At the PBEsol on HSE06 geometries level, the B–vacancy pair (V_C–B_C) in carbon (C) (Fd-3m, cubic) (charge state -1, S = 1, approximately C_3v symmetry) (remark: such values missed their lab check; not corrected for spin contamination) shows a spin-spin dipolar zero-field splitting parameter D of 3458 MHz and an absolute value of the rhombic ZFS parameter E (spin-spin part) of 0.00 MHz.
At the r2SCAN on HSE06 geometries level, the vacancy-P pair (V_Si–P_Si) in 4H-silicon carbide (4H polytype, Si(h) and Si(k) sites, q = 0, S = 3/2, symmetry ~Cs) (remark: such values missed their lab check; not corrected for spin contamination; values under 150 MHz may be the supercell's) shows a spin-spin dipolar zero-field splitting parameter D of 582 MHz and an absolute value of the rhombic ZFS parameter E (spin-spin part) of 9 MHz.
According to HSE06 hybrid DFT, the N-Mg pair (N_O–Mg_Si) in alpha-quartz silica (P3221, trigonal) (q = -1, S = 1, approximate C1 symmetry) (remark: such values missed their lab check; not corrected for spin contamination; values under 150 MHz may be the supercell's) has a spin-spin dipolar zero-field splitting parameter D of 49586 MHz and an absolute value of the rhombic ZFS parameter E (spin-spin part) of 36 MHz.